Computed values

1. As<sub>3</sub>Ca<sub>2</sub>Pd<sub>2</sub>Pt<sub>2</sub> in I-4m2: DFT-r2SCAN ω<sub>p</sub> 3.37 eV, v<sub>F</sub>,rms 4.98 ×10⁵ m/s, ρ<sub>0</sub> × λ 22.4 ×10⁻¹⁶ Ω m², min. plasma freq. 2.13 eV, largest principal plasma frequency 3.84 eV, ρλ product along the best axis 17.6 ×10⁻¹⁶ Ω m²